| compound | symmetry | system | theory | remark | defect formation energy [eV] |
|---|---|---|---|---|---|
| In<sub>3</sub>GaN<sub>2</sub>As<sub>2</sub> | Cm | neutral indium on the gallium site (In<sub>Ga</sub>), 48-atom cell, from the pure elements | optB88-vdW | doubtful: it includes the strain energy of another functional's geometry | 0.85 |
| ScPdSi | P31m | neutral palladium vacancy (V<sub>Pd</sub>), 27-atom cell, from the pure elements | r2SCAN+SOC | doubtful: it includes the strain energy of another functional's geometry | 2.73 |
| Si<sub>4</sub>C<sub>3</sub>Sn | R3m | neutral silicon vacancy (V<sub>Si</sub>) (next to 1 C), 32-atom cell, from the pure elements | r2SCAN meta-GGA | - | 0.69 |
| In4Ga2PAs5 | Pmm2 | neutral As vacancy (site 5 of 5), 24-atom cell, from the pure elements | r2SCAN meta-GGA | doubtful: it includes the strain energy of another functional's geometry | 2.71 |
| CaYPd<sub>5</sub>Si<sub>2</sub> | P4/mmm | neutral silicon vacancy (V<sub>Si</sub>), 36-atom cell, from the pure elements | HSE06 hybrid DFT | doubtful: it includes the strain energy of another functional's geometry | 2.33 |
| Au2Ag | I41/amd | neutral Au interstitial, 24-atom cell, Au-rich | PET-MAD-S 1.6 (machine-learned potential) | - | 3.90 |
| BaMgAu2Ga | I-4m2 | neutral Au vacancy, 25-atom cell, from the pure elements | HSE06 hybrid DFT | doubtful: it includes the strain energy of another functional's geometry | 1.38 |
| Cs<sub>2</sub>AgF<sub>5</sub> | P4/mmm | neutral silver vacancy (V<sub>Ag</sub>), 32-atom cell, from the pure elements | r2SCAN meta-GGA | - | 5.48 |
| Ti10CuSb5 | C2 | neutral Ti vacancy (15-fold site), 32-atom cell, from the pure elements | HSE06 hybrid DFT | doubtful: it includes the strain energy of another functional's geometry | 2.02 |
| MgPt2In | I4/mmm | neutral Pt-on-Mg antisite, 32-atom cell, from the pure elements | HSE06 hybrid DFT | doubtful: it includes the strain energy of another functional's geometry | 0.89 |
| Ca<sub>2</sub>Zn<sub>3</sub>InGa<sub>4</sub> | P-4m2 | neutral gallium on the zinc site (Ga<sub>Zn</sub>) (8-fold site), 30-atom cell, from the pure elements | r2SCAN meta-GGA | - | -0.06 |
| Ti<sub>7</sub>WCu<sub>8</sub> | Amm2 | neutral titanium vacancy (V<sub>Ti</sub>) (site 2 of 5), 32-atom cell, from the pure elements | DFT-LDA | doubtful: it includes the strain energy of another functional's geometry | 3.67 |